Relaxed structures from a DFT study of GaSb (F-43m); in compression along [100]

They can include metastable forms, forms that only their symmetry keeps from distorting, and reference structures, such as a clean host or a free molecule. Many lattices were held, and may come from another functional.

The crystal (GaSb), relaxed in r2SCAN with its compressive strain held at 0.8% and its other strains free:
{"group": "I-4m2", "cell": {"a": 4.349, "c": 6.086}, "sites": [["Ga", "2a", 0, 0, 0], ["Sb", "2d", 0, 0.5, 0.75]]}

The crystal (GaSb), relaxed in r2SCAN with its compressive strain held at 2% and its other strains free:
{"group": "I-4m2", "cell": {"a": 4.365, "c": 6.013}, "sites": [["Ga", "2a", 0, 0, 0], ["Sb", "2d", 0, 0.5, 0.75]]}

The crystal (GaSb), relaxed in r2SCAN with its compressive strain held at 4% and its other strains free:
{"group": "I-4m2", "cell": {"a": 4.394, "c": 5.89}, "sites": [["Ga", "2a", 0, 0, 0], ["Sb", "2d", 0, 0.5, 0.75]]}

The crystal (GaSb), relaxed in r2SCAN with its compressive strain held at 6% and its other strains free:
{"group": "I-4m2", "cell": {"a": 4.427, "c": 5.767}, "sites": [["Ga", "2a", 0, 0, 0], ["Sb", "2d", 0, 0.5, 0.75]]}

The crystal (GaSb), relaxed in r2SCAN with its compressive strain held at 8% and its other strains free:
{"group": "I-4m2", "cell": {"a": 4.459, "c": 5.644}, "sites": [["Ga", "2a", 0, 0, 0], ["Sb", "2d", 0, 0.5, 0.75]]}

The crystal (GaSb), relaxed in r2SCAN with its compressive strain held at 10% and its other strains free:
{"group": "I-4m2", "cell": {"a": 4.495, "c": 5.522}, "sites": [["Ga", "2a", 0, 0, 0], ["Sb", "2d", 0, 0.5, 0.75]]}

The crystal (GaSb), relaxed in r2SCAN with its compressive strain held at 12% and its other strains free:
{"group": "I-4m2", "cell": {"a": 4.531, "c": 5.399}, "sites": [["Ga", "2a", 0, 0, 0], ["Sb", "2d", 0, 0.5, 0.75]]}

The crystal (GaSb), relaxed in r2SCAN with its compressive strain held at 14% and its other strains free:
{"group": "I-4m2", "cell": {"a": 4.572, "c": 5.276}, "sites": [["Ga", "2a", 0, 0, 0], ["Sb", "2d", 0, 0.5, 0.75]]}

The crystal (GaSb), relaxed in r2SCAN with its compressive strain held at 16% and its other strains free:
{"group": "I-4m2", "cell": {"a": 4.612, "c": 5.154}, "sites": [["Ga", "2a", 0, 0, 0], ["Sb", "2d", 0, 0.5, 0.75]]}

The crystal (GaSb), relaxed in r2SCAN with its compressive strain held at 20% and its other strains free:
{"group": "I-4m2", "cell": {"a": 4.697, "c": 4.908}, "sites": [["Ga", "2a", 0, 0, 0], ["Sb", "2d", 0, 0.5, 0.75]]}

The crystal (GaSb), relaxed in r2SCAN with its compressive strain held at 18% and its other strains free:
{"group": "I-4m2", "cell": {"a": 4.654, "c": 5.031}, "sites": [["Ga", "2a", 0, 0, 0], ["Sb", "2d", 0, 0.5, 0.75]]}

The crystal (GaSb), relaxed in PBEsol with its compressive strain held at 0.8% and its other strains free:
{"group": "I-4m2", "cell": {"a": 4.333, "c": 6.064}, "sites": [["Ga", "2a", 0, 0, 0], ["Sb", "2d", 0, 0.5, 0.75]]}

The crystal (GaSb), relaxed in PBEsol with its compressive strain held at 2% and its other strains free:
{"group": "I-4m2", "cell": {"a": 4.35, "c": 5.99}, "sites": [["Ga", "2a", 0, 0, 0], ["Sb", "2d", 0, 0.5, 0.75]]}

The crystal (GaSb), relaxed in PBEsol with its compressive strain held at 4% and its other strains free:
{"group": "I-4m2", "cell": {"a": 4.38, "c": 5.868}, "sites": [["Ga", "2a", 0, 0, 0], ["Sb", "2d", 0, 0.5, 0.75]]}

The crystal (GaSb), relaxed in PBEsol with its compressive strain held at 6% and its other strains free:
{"group": "I-4m2", "cell": {"a": 4.412, "c": 5.746}, "sites": [["Ga", "2a", 0, 0, 0], ["Sb", "2d", 0, 0.5, 0.75]]}

The crystal (GaSb), relaxed in PBEsol with its compressive strain held at 8% and its other strains free:
{"group": "I-4m2", "cell": {"a": 4.447, "c": 5.624}, "sites": [["Ga", "2a", 0, 0, 0], ["Sb", "2d", 0, 0.5, 0.75]]}

The crystal (GaSb), relaxed in PBEsol with its compressive strain held at 10% and its other strains free:
{"group": "I-4m2", "cell": {"a": 4.484, "c": 5.501}, "sites": [["Ga", "2a", 0, 0, 0], ["Sb", "2d", 0, 0.5, 0.75]]}

The crystal (GaSb), relaxed in PBEsol with its compressive strain held at 12% and its other strains free:
{"group": "I-4m2", "cell": {"a": 4.522, "c": 5.379}, "sites": [["Ga", "2a", 0, 0, 0], ["Sb", "2d", 0, 0.5, 0.75]]}

The crystal (GaSb), relaxed in PBEsol with its compressive strain held at 16% and its other strains free:
{"group": "I-4m2", "cell": {"a": 4.605, "c": 5.135}, "sites": [["Ga", "2a", 0, 0, 0], ["Sb", "2d", 0, 0.5, 0.75]]}

The crystal (GaSb), relaxed in PBEsol with its compressive strain held at 18% and its other strains free:
{"group": "I-4m2", "cell": {"a": 4.646, "c": 5.012}, "sites": [["Ga", "2a", 0, 0, 0], ["Sb", "2d", 0, 0.5, 0.75]]}

The crystal (GaSb), relaxed in PBEsol with its compressive strain held at 14% and its other strains free:
{"group": "I-4m2", "cell": {"a": 4.562, "c": 5.257}, "sites": [["Ga", "2a", 0, 0, 0], ["Sb", "2d", 0, 0.5, 0.75]]}

The crystal (GaSb), relaxed in RPBE with its compressive strain held at 0.8% and its other strains free:
{"group": "I-4m2", "cell": {"a": 4.453, "c": 6.233}, "sites": [["Ga", "2a", 0, 0, 0], ["Sb", "2d", 0, 0.5, 0.75]]}

The crystal (GaSb), relaxed in RPBE with its compressive strain held at 2% and its other strains free:
{"group": "I-4m2", "cell": {"a": 4.47, "c": 6.158}, "sites": [["Ga", "2a", 0, 0, 0], ["Sb", "2d", 0, 0.5, 0.75]]}

The crystal (GaSb), relaxed in RPBE with its compressive strain held at 4% and its other strains free:
{"group": "I-4m2", "cell": {"a": 4.499, "c": 6.032}, "sites": [["Ga", "2a", 0, 0, 0], ["Sb", "2d", 0, 0.5, 0.75]]}

The crystal (GaSb), relaxed in RPBE with its compressive strain held at 6% and its other strains free:
{"group": "I-4m2", "cell": {"a": 4.53, "c": 5.906}, "sites": [["Ga", "2a", 0, 0, 0], ["Sb", "2d", 0, 0.5, 0.75]]}

The crystal (GaSb), relaxed in RPBE with its compressive strain held at 8% and its other strains free:
{"group": "I-4m2", "cell": {"a": 4.564, "c": 5.781}, "sites": [["Ga", "2a", 0, 0, 0], ["Sb", "2d", 0, 0.5, 0.75]]}

The crystal (GaSb), relaxed in RPBE with its compressive strain held at 10% and its other strains free:
{"group": "I-4m2", "cell": {"a": 4.599, "c": 5.655}, "sites": [["Ga", "2a", 0, 0, 0], ["Sb", "2d", 0, 0.5, 0.75]]}

The crystal (GaSb), relaxed in RPBE with its compressive strain held at 12% and its other strains free:
{"group": "I-4m2", "cell": {"a": 4.637, "c": 5.529}, "sites": [["Ga", "2a", 0, 0, 0], ["Sb", "2d", 0, 0.5, 0.75]]}

The crystal (GaSb), relaxed in RPBE with its compressive strain held at 14% and its other strains free:
{"group": "I-4m2", "cell": {"a": 4.678, "c": 5.404}, "sites": [["Ga", "2a", 0, 0, 0], ["Sb", "2d", 0, 0.5, 0.75]]}

The crystal (GaSb), relaxed in RPBE with its compressive strain held at 16% and its other strains free:
{"group": "I-4m2", "cell": {"a": 4.721, "c": 5.278}, "sites": [["Ga", "2a", 0, 0, 0], ["Sb", "2d", 0, 0.5, 0.75]]}

The crystal (GaSb), relaxed in RPBE with its compressive strain held at 20% and its other strains free:
{"group": "I-4m2", "cell": {"a": 4.807, "c": 5.027}, "sites": [["Ga", "2a", 0, 0, 0], ["Sb", "2d", 0, 0.5, 0.75]]}

The crystal (GaSb), relaxed in RPBE with its compressive strain held at 18% and its other strains free:
{"group": "I-4m2", "cell": {"a": 4.763, "c": 5.152}, "sites": [["Ga", "2a", 0, 0, 0], ["Sb", "2d", 0, 0.5, 0.75]]}
